Calculated properties

Formula & Case & Functional & Remark & net growth per cycle (GPC) of Rh at 100 °C [atoms/nm²] \\
\hline
thermally activated ALD of Rh on rhodium (111) with a Rh(hexafluoroacetylacetonato)(CO)$_{2}$ half-cycle followed by the N$_{2}$O half-cycle & doses: 10 Pa for 2 s then 100 Pa for 10 s, with 5 s purges, hfac: hexafluoroacetylacetonate & a mean-field microkinetic model on r2SCAN+rVV10//rev-vdW-DF2 (worse than guessing on published processes) & this model missed its lab check; the model has no sink for the precursor's carbon, so any that stays limits growth; the slab's lower magnetic state isn't used; no growth of Rh, with solid C favoured; that may be false, as this functional puts deposition too far uphill & 0.00 \\